formula  method  remark  relative energy E_rel (reference: P31c structure) [meV atom⁻¹]
spinel trisilicon tetranitride  PBE+D3  doubtful: it includes the strain energy of another functional's geometry  113.2